First-principles data

r2SCAN+U+rVV10 gives TlMgVCl6 (C2/c, No. 15) a band center ε_3p − E_VBM of occupied Cl states of -2.49 eV. r2SCAN+rVV10 gives Cs4V2O3S4 (Pnma) an effective mass of holes in the c direction of 1.1 m0, an effective hole mass parallel to a of 3.0 m0 and a mh* along b of 6.1 m0.